Calculated properties

According to r2SCAN, monoclinic Ga<sub>2</sub>AlP<sub>3</sub> (Cm) (under biaxial strain of +2% in the (010) plane) has an average volume per atom of 20.9 Å^3/atom.